Simulation summary

We ran scalar-relativistic MP2 on the isolated neutral As–W diatomic system (lowest electronic state found, head-on collision, by centre-of-mass energy) (remark: not checked against measurements; lacks spin-orbit coupling, which matters here; less sure, as one determinant describes the pair poorly) and found that its distance of closest approach (at 100 eV) is 1.135 Å.
When P on Ge's site next to interstitial H in zinc-blende SiGe in F-43m (an ordered alloy, charge 0, atom: Si with 1 P at 2.31 Å and 3 Ge at 2.40 to 2.42 Å, 2.3 Å from the defect) is calculated with PBEsol ΔSCF on r²SCAN geometries (remark: such values missed their lab check; one k-point can split like atoms by about 0.3 eV; the frozen core may make Si's shifts 10 to 20% too large), the core-level Si 2p binding-energy shift (relative to the perfect crystal) is 0.35 eV.